When the point defect Ce_Si in sinoite (disilicon dinitride oxide) is calculated with HSE, the nearest-neighbour Ce–O distance, charge state -3 is 2.18 Å and the off-centre displacement of the Ce atom at charge -3 is 0.80 Å.
We ran HSE on the point defect Ce_Ta in B-tantalum pentoxide and found that its nearest-neighbour Ce–O distance, charge state +1 is 2.04 Å, its off-centre displacement of the Ce atom at charge +1 is 0.41 Å, its nearest-neighbour Ce–O distance, charge state -1 is 2.04 Å, its off-centre displacement of the Ce atom at charge -1 is 0.13 Å, its nearest-neighbour Ce–O distance, charge state -2 is 2.17 Å and its off-centre displacement of the Ce atom at charge -2 is 0.20 Å.
We ran DD-RSH-CAM on the point defect Ce_Si in low quartz (silica) and found that its nearest-neighbour Ce–O distance, charge state +2 is 1.96 Å, its off-centre displacement of the Ce atom at charge +2 is 1.43 Å, its nearest-neighbour Ce–O distance, charge state +1 is 1.98 Å, its off-centre displacement of the Ce atom at charge +1 is 1.39 Å, its nearest-neighbour Ce–O distance, charge state 0 is 2.03 Å and its off-centre displacement of the Ce atom at charge 0 is 0.29 Å.
We ran r²SCAN on Ce on Ti's site in anatase TiO2 [I41/amd] and found that its nearest-neighbour Ce–O distance, charge state +3 is 2.05 Å, its off-centre displacement of the Ce atom at charge +3 is 0.15 Å, its nearest-neighbour Ce–O distance, charge state +2 is 2.08 Å and its off-centre displacement of the Ce atom at charge +2 is 0.15 Å.
We ran HSE on the point defect Ce_Sn in tetragonal rutile tin dioxide (remark: this charge state isn't settled) and found that its nearest-neighbour Ce–O distance, charge state +1 is 2.12 Å, its off-centre displacement of the Ce atom at charge +1 is 0.20 Å, its nearest-neighbour Ce–O distance, charge state 0 is 2.18 Å and its off-centre displacement of the Ce atom at charge 0 is 0.00 Å.
We ran r²SCAN on the point defect Ce_Zr in ferroelectric orthorhombic zirconia and found that its nearest-neighbour Ce–O distance, charge state +2 is 2.11 Å, its off-centre displacement of the Ce atom at charge +2 is 0.16 Å, its nearest-neighbour Ce–O distance, charge state -1 is 2.21 Å and its off-centre displacement of the Ce atom at charge -1 is 0.11 Å.
We ran HSE on the point defect Ce_Zr in HZO [P2_1, No. 4] (ordered alloy) (remark: this charge state isn't settled) and found that its nearest-neighbour Ce–O distance, charge state -2 is 2.20 Å and its off-centre displacement of the Ce atom at charge -2 is 0.22 Å.
We ran r²SCAN on the point defect Ce_Ga in beta-gallium oxide (4i Wyckoff site, 6 O neighbours, mean distance 2.00 Å) (remark: this charge state isn't settled) and found that its nearest-neighbour Ce–O distance, charge state 0 is 2.19 Å and its off-centre displacement of the Ce atom at charge 0 is 0.26 Å.
We ran r²SCAN on Ce on Hf's site in HfO2 [Pca21] (remark: this charge state isn't settled) and found that its nearest-neighbour Ce–O distance, charge state +2 is 2.11 Å, its off-centre displacement of the Ce atom at charge +2 is 0.14 Å, its nearest-neighbour Ce–O distance, charge state +1 is 2.12 Å and its off-centre displacement of the Ce atom at charge +1 is 0.11 Å.
When the point defect Ce_Ga in indium gallium zinc oxide [R3m, No. 160] is calculated with r²SCAN (remark: this charge state isn't settled), the nearest-neighbour Ce–O distance, charge state 0 is 2.19 Å and the off-centre displacement of the Ce atom at charge 0 is 0.09 Å.
We ran HSE on the point defect Ce_Li in trigonal lithium niobate (remark: this charge state isn't settled) and found that its nearest-neighbour Ce–O distance, charge state +4 is 2.12 Å, its off-centre displacement of the Ce atom at charge +4 is 0.45 Å, its nearest-neighbour Ce–O distance, charge state +3 is 2.14 Å, its off-centre displacement of the Ce atom at charge +3 is 0.42 Å, its nearest-neighbour Ce–O distance, charge state +2 is 2.24 Å and its off-centre displacement of the Ce atom at charge +2 is 0.52 Å.